Computed values

compound; space group; theory; lowest optical phonon at the zone centre (negative if imaginary) [cm⁻¹]
Mo2IrCu2Pt3; Pmm2; PET-OMat-S (machine-learned potential); 47.32